Task: estimate the r²SCAN result for polar orthorhombic (Pca21) HfO2 with Mg on 3.12% of the cation sites and compensating vacancies on 1.56% of the O sites ((111) film, εxx = εyy = +1%, single SQS cell (Hf31MgO63)) (remark: not checked against measurements).
Answer: mean static permittivity (at fixed strain) 22.5, static permittivity normal to the film (at fixed strain) 21.8, mean optical permittivity 4.63, static permittivity along the long axis a (at fixed strain) 19.5, static permittivity along b (at fixed strain) 24.4 and static permittivity along the polar axis c (at fixed strain) 23.6

Task: estimate the transition-state theory on optB88-vdW//r2SCAN+rVV10 result for tetrakis(dimethylamido)molybdenum adsorbed on a full inhibitor layer of acetylacetone (enol) (bound by Hacac → C5H7O2* + ½ H2; 3.4 per nm²), less one molecule per cell, on bare TiN(100) surface (10 Pa gas pressure, 1.78 nm² cell) (remark: not checked against measurements; with estimated vibrations).
Answer: log10 of the equilibrium fractional coverage by the intact molecule, ignoring reactions (250 °C) -7.6

Task: estimate the r2SCAN+rVV10 result for the P21/c monoclinic phase of HfO2 with Al dopants on 3.12% of cation sites and V co-dopants on 3.12% (0 GPa, Hf30AlVO64 quasirandom supercell, single configuration).
Answer: monoclinic angle 99.0 degrees and volume per cation site 34.03 Å³

Q: What does detailed balance with unit sticking on optB88-vdW//rev-vdW-DF2 give for CH4 on the silicon-terminated IrSi(011) surface, Miller index referred to axes b < a < c (remark: the same calculation in rev-vdW-DF2 missed its lab check on binding energies)?
A: The log10 of the desorption rate constant in s⁻¹ (200 °C) is 10.8, the log10 of the desorption rate constant in s⁻¹ (300 °C) is 11.0 and the log10 of the desorption rate constant in s⁻¹ (400 °C) is 11.1.

Task: estimate the scalar-relativistic MP2 result for the Cd + Ba system (two neutral atoms in free space) (lowest potential curve found, separated-atom asymptote set to zero) (remark: not checked against measurements).
Answer: interaction energy (3 Å apart) 0.600 eV

Q: What does r²SCAN give for Si hopping between interstitial positions in Mo1 N1 (Pnma, No. 62) (b < c < a) (remark: not checked against measurements; the perfect host can distort, which makes this less sure)?
A: The migration barrier (along [010]) is 1.85 eV, the migration barrier (within the (100) plane) is 1.87 eV, the migration barrier (in all three dimensions) is 2.92 eV and the solution energy at the highest saddle (against bulk Si) is 8.25 eV.

Task: estimate the harmonic transition-state theory on optB88-vdW//rev-vdW-DF2 result for the reaction Ru(C2H5)Cp(CO)2* → Ru(C2H4)Cp(CO)2* + H* on Ru(0001) (remark: the same calculation in rev-vdW-DF2 missed its lab check on barriers).
Answer: log10 of the forward rate constant in s⁻¹ (200 °C) 6.4, log10 of the forward rate constant in s⁻¹ (300 °C) 7.6, log10 of the forward rate constant in s⁻¹ (400 °C) 8.4, log10 of the backward rate constant in s⁻¹ (300 °C, per site at unit coverages) -6.2 and log10 of the reaction probability per collision from the gas (300 °C) 0.0

Task: estimate the optB88-vdW//rev-vdW-DF2 result for the reaction Co(Cp)* + H* → Co* + CpH* on Co(0001) (remark: the same calculation in rev-vdW-DF2 missed its lab check; only an estimate, as no saddle converged).
Answer: activation barrier from the separately adsorbed reactants 1.42 eV

Task: estimate the PBE0-D3(BJ) result for gaseous Ir(acac)(cod) (acac: acetylacetonato, cod: 1,5-cyclooctadiene).
Answer: dipole moment 1.96 D, HOMO energy -5.60 eV, theoretical HOMO-LUMO gap 4.29 eV, zero-point energy 780.5 kJ/mol, standard entropy at 298 K 527 J/(mol K) and harmonic wavenumber of the strongest infrared band 1634 cm-1

Q: What does TASK on r2SCAN geometries give for P-doped Ge (Fd-3m, 3.4×10²⁰ cm⁻³, 0.781 at.% substitutional P) (non-SOC calculation, ordered array of neutral impurities, host at its undoped r2SCAN lattice constants, conduction band edge defined at L) (remark: not checked against measurements)?
A: The dopant scattering potential for electrons (rms matrix element times cell volume, between states 0.96 Å⁻¹ apart and 0.02 eV from the band edge) is 150 eV Å³.

Q: What does rev-vdW-DF2 give for B(NMe2)3 adsorbed on bare Cu(111) (intact molecule, surface coverage 1.14 nm^-2) (remark: the same calculation in r2SCAN+rVV10 missed its lab check)?
A: The adsorption energy (negative if bound) is -0.78 eV.

Q: What does PBEsol with a finer k-mesh on r2SCAN+rVV10 geometries give for a polar Pca2_1 Hf0.5Zr0.5O2(001) slab between the (110) faces of two tungsten electrodes shorted together (8 cation planes thick, ordered alloy, bcc W strained to fit the film, abrupt single-domain model, polarization counted from cubic fluorite, with Ta in place of all the outermost cations and 1/2 O added for each outermost cation at its top interface, at the top electrode) (remark: the same calculation in r2SCAN+rVV10 missed its lab check; includes any change in the interface's bonding)?
A: The change in the electron barrier on polarization switching (pointing away from the electrode minus toward it) is 0.69 eV.

Q: What does r2SCAN+rVV10 give for the (100)-oriented 180° domain wall in tetragonal BaTiO3 (-2.5% biaxial strain, ⊥ Ps)?
A: The mean bond length of Ti (inside a domain) is 1.920 Å, the mean bond length of Ba (inside a domain) is 2.827 Å, the mean bond length of Ti (at the wall) is 2.003 Å, the mean bond length of Ba (at the wall) is 2.827 Å, the mean bond length of Ba (at the moving wall's transition state) is 2.825 Å and the mean bond length of Ti (at the moving wall's transition state) is 1.993 Å.

Task: estimate the rev-vdW-DF2 result for CH2CH* → CH2* + CH* on Ir(111) (remark: not checked against measurements).
Answer: reaction energy (each species adsorbed separately) -0.24 eV

Task: estimate the RPBE result for Si dangling bond back-bonded to two N and one O near the Si4O5N2/Si(001) interface (1.9 Å into the amorphous Si4O5N2 from interface 1, total charge 0, reaction: Si• + HF → Si-F + H) (remark: one path at one site in one model; the bonds that change differ from those named; the released atom ends up bonded, not free; may include a change elsewhere in the stack; not checked against measurements).
Answer: energy of the initial state relative to the neutral dangling bond alone and HF in the gas -0.11 eV, energy of the transition state relative to the neutral dangling bond alone and HF in the gas 0.96 eV and reaction energy from separated reactants to separated products -0.32 eV

Task: estimate the r²SCAN result for wz-Al0.67Sc0.33N with a cation-site Gd concentration of 12.5% (0 GPa, Al26Sc16Gd6N48 quasirandom supercell, single configuration) (remark: the same calculation in r2SCAN+rVV10 missed its lab check).
Answer: optical permittivity perpendicular to c 5.37 and optical permittivity along c 5.57